Computed values

1. BaCo(AsO4)2 (R-3): r²SCAN+SOC magnetocrystalline anisotropy constant 0.0089 MJ/m³, MAE 0.0087 meV per magnetic atom